First-principles data

crystal & system & functional & remark & segregation energy from the same sort of site in bulk NiSi (negative if bound) (most stable site) [eV] \\
\hline
(110) twin boundary in MnP-type NiSi with interstitial nitrogen & number of solute atoms per unit GB area = 1.47 nm⁻² & RPBE & not checked against measurements & -0.56 \\